{"compound": "reaction Pd(O₂CH)(g) + e⁻ → Pd(g) + O₂CH⁺(g, rearranged) + 2e⁻", "method": "PBE0-D3(BJ)//ωB97X-D3(BJ)", "remark": "not checked against measurements", "Eth (thermochemical, 0 K) [eV]": 10.56}
{"compound": "gas-phase dissociative ionization e⁻ + GaMe(CF3) → Ga(CF3)⁺ + CH3 + 2 e⁻", "method": "r²SCAN-D4//ωB97X-D3(BJ)", "remark": "not checked against measurements", "Eth (thermochemical, 0 K) [eV]": 9.73}
{"compound": "the gas-phase dissociative electron attachment e⁻ + GeH2Cl → GeHCl + H⁻", "method": "ωB97M-V//ωB97X-D3(BJ)", "remark": "not checked against measurements", "Eth (thermochemical, 0 K) [eV]": 1.08}
{"compound": "gas-phase ion-pair formation e⁻ + NiCl2(thf) → NiCl(thf)⁺ + Cl⁻ + e⁻", "system": "thf: tetrahydrofuran", "method": "r²SCAN-D4//ωB97X-D3(BJ)", "remark": "not checked against measurements", "Eth (thermochemical, 0 K) [eV]": 7.19}
{"compound": "gas-phase ion-pair formation e⁻ + 4-NCC6H4NH2 → C7H5N2⁺ (SMILES N#Cc1ccc([NH])cc1) + H⁻ + e⁻", "system": "parent molecule: 4-aminobenzonitrile", "method": "r²SCAN-D4//ωB97X-D3(BJ)", "remark": "not checked against measurements", "Eth (thermochemical, 0 K) [eV]": 11.77}
{"compound": "electron-induced heterolytic dissociation HfCl₃(NH₃) → HfCl₃⁻ + NH₃⁺ in the gas phase", "method": "PBE0-D3(BJ)//ωB97X-D3(BJ)", "remark": "not checked against measurements", "Eth (thermochemical, 0 K) [eV]": 9.83}
{"compound": "ion-pair production in the gas phase (e + ReO₂Cl₂ → ReOCl₂⁺ + O⁻ + e)", "method": "PBE0-D3(BJ)//ωB97X-D3(BJ)", "remark": "not checked against measurements; a ground state's spin is unsure", "Eth (thermochemical, 0 K) [eV]": 13.21}
{"compound": "the gas-phase ion-pair formation e⁻ + SiPh(OMe)3 → SiPh(OMe)2⁺ + OCH3⁻ + e⁻", "method": "PBE0-D3(BJ)//ωB97X-D3(BJ)", "remark": "not checked against measurements", "Eth (thermochemical, 0 K) [eV]": 9.30}
{"compound": "the gas-phase dissociative ionization e⁻ + TaFCl2 → TaCl2⁺ + F + 2 e⁻", "method": "B2GP-PLYP-D3(BJ)//ωB97X-D3(BJ)", "remark": "not checked against measurements; a ground state's spin is unsure", "Eth (thermochemical, 0 K) [eV]": 14.13}
{"compound": "e + AlH(NH₂) → H + Al(NH₂)+ + 2e (dissociative ionization, gas phase)", "method": "r²SCAN-D4//ωB97X-D3(BJ)", "remark": "not checked against measurements", "Eth (thermochemical, 0 K) [eV]": 10.19}
{"compound": "gas-phase dissociative ionization e⁻ + SnF4(NHMe2) → SnF3(NHMe2)⁺ + F + 2 e⁻", "method": "ωB97M-V//ωB97X-D3(BJ)", "remark": "not checked against measurements", "Eth (thermochemical, 0 K) [eV]": 12.16}
{"compound": "dissociative attachment of an electron to the isolated 1:1 pyridine adduct of CuCl to give the CuCl⁻ anion and free pyridine", "system": "py: pyridine", "method": "ωB97M-V//ωB97X-D3(BJ)", "remark": "not checked against measurements", "Eth (thermochemical, 0 K) [eV]": 0.56}
{"compound": "the gas-phase dissociative electron attachment e⁻ + ZnFI → ZnI⁻ + F", "method": "B2GP-PLYP-D3(BJ)//ωB97X-D3(BJ)", "remark": "not checked against measurements", "Eth (thermochemical, 0 K) [eV]": 2.78}
{"compound": "gas-phase dissociative ionization e⁻ + Hguan → CH3CHNHC(N(CH3)2)NCH(CH3)2 + CH3⁺ + 2 e⁻", "system": "parent molecule: N,N'-diisopropyl-N'',N''-dimethylguanidine", "method": "ωB97M-V//ωB97X-D3(BJ)", "Eth (thermochemical, 0 K) [eV]": 13.24}
{"compound": "the gas-phase dissociative electron attachment e⁻ + BH2(NH3) → BH2⁻ + NH3", "method": "CCSD(T)//ωB97X-D3(BJ)", "remark": "not checked against measurements; a ground state's spin is unsure", "Eth (thermochemical, 0 K) [eV]": 1.02}
{"compound": "OH⁻ + GaCl₂ fragmentation channel in DEA to gaseous GaCl₂(OH)", "method": "PBE0-D3(BJ)//ωB97X-D3(BJ)", "remark": "not checked against measurements", "Eth (thermochemical, 0 K) [eV]": 2.48}
{"compound": "e + SbOF₂ → O + SbF₂+ + 2e (dissociative ionization, gas phase)", "method": "B2GP-PLYP-D3(BJ)//ωB97X-D3(BJ)", "remark": "not checked against measurements", "Eth (thermochemical, 0 K) [eV]": 11.71}
{"compound": "gas-phase dissociative ionization e⁻ + SiMe2(NHtBu) → SiMe(NHtBu) + CH3⁺ + 2 e⁻", "method": "B2GP-PLYP-D3(BJ)//ωB97X-D3(BJ)", "remark": "not checked against measurements", "Eth (thermochemical, 0 K) [eV]": 11.77}
{"compound": "the gas-phase dissociative electron attachment e⁻ + iBu → iPr + CH2⁻", "system": "parent molecule: isobutyl radical", "method": "r²SCAN-D4//ωB97X-D3(BJ)", "remark": "not checked against measurements", "Eth (thermochemical, 0 K) [eV]": 3.28}
{"compound": "Br-loss channel forming WBr₄⁻ in DEA to gaseous WBr₅", "method": "ωB97M-V//ωB97X-D3(BJ)", "remark": "not checked against measurements", "Eth (thermochemical, 0 K) [eV]": -0.66}
{"compound": "gas-phase ion-pair process e⁻ + GeH(CF₃) → GeH⁺ + CF₃⁻ + e⁻", "method": "CCSD(T)//ωB97X-D3(BJ)", "remark": "not checked against measurements", "Eth (thermochemical, 0 K) [eV]": 8.71}
{"compound": "the gas-phase dissociative ionization e⁻ + HfBr4 → HfBr3⁺ + Br + 2 e⁻", "method": "CCSD(T)//ωB97X-D3(BJ)", "remark": "not checked against measurements", "Eth (thermochemical, 0 K) [eV]": 12.10}
{"compound": "gas-phase dissociative ionization e⁻ + ZnMe(nBu) → ZnMe + nBu⁺ (rearranged) + 2 e⁻", "method": "B2GP-PLYP-D3(BJ)//ωB97X-D3(BJ)", "remark": "not checked against measurements", "Eth (thermochemical, 0 K) [eV]": 9.92}
{"compound": "electron-impact dissociative attachment of GaHCl gas forming GaCl and H⁻", "method": "CCSD(T)//ωB97X-D3(BJ)", "remark": "not checked against measurements", "Eth (thermochemical, 0 K) [eV]": 0.21}
{"compound": "electron-impact ion-pair formation from gas-phase HOI giving I⁺ and OH⁻", "method": "PBE0-D3(BJ)//ωB97X-D3(BJ)", "remark": "not checked against measurements", "Eth (thermochemical, 0 K) [eV]": 10.73}
{"compound": "gas-phase dissociative ionization e⁻ + nHexNH2 → CH3CH2CH2CH2CH2CHNH2 + H⁺ + 2 e⁻", "system": "parent molecule: hexylamine", "method": "CCSD(T)//ωB97X-D3(BJ)", "Eth (thermochemical, 0 K) [eV]": 17.52}
{"compound": "electron-induced heterolytic dissociation GaH₂(PH₃) → GaH₂⁻ + PH₃⁺ in the gas phase", "method": "r²SCAN-D4//ωB97X-D3(BJ)", "remark": "not checked against measurements", "Eth (thermochemical, 0 K) [eV]": 9.17}
{"compound": "gas-phase dissociative electron attachment e⁻ + Mo(cod)(CO)4 → Mo(cod)(CO)3⁻ + CO", "system": "cod: 1,5-cyclooctadiene", "method": "ωB97M-V//ωB97X-D3(BJ)", "remark": "not checked against measurements", "Eth (thermochemical, 0 K) [eV]": 0.18}
{"compound": "electron-impact dissociative attachment of RhH(CO)₃ gas forming Rh(CO)₃ and H⁻", "method": "PBE0-D3(BJ)//ωB97X-D3(BJ)", "remark": "not checked against measurements", "Eth (thermochemical, 0 K) [eV]": 2.33}
{"compound": "gas-phase dissociative electron attachment e⁻ + WO2H(OiPr) → WO2(OiPr) + H⁻", "method": "ωB97M-V//ωB97X-D3(BJ)", "remark": "not checked against measurements", "Eth (thermochemical, 0 K) [eV]": 2.68}
{"compound": "gas-phase dissociative electron attachment e⁻ + PH2(NEtMe) → PH2⁻ + NEtMe", "method": "r²SCAN-D4//ωB97X-D3(BJ)", "remark": "not checked against measurements", "Eth (thermochemical, 0 K) [eV]": 1.32}
{"compound": "ion-pair production in the gas phase (e + SO₂Cl → SOCl⁺ + O⁻ + e)", "method": "CCSD(T)//ωB97X-D3(BJ)", "remark": "not checked against measurements", "Eth (thermochemical, 0 K) [eV]": 11.65}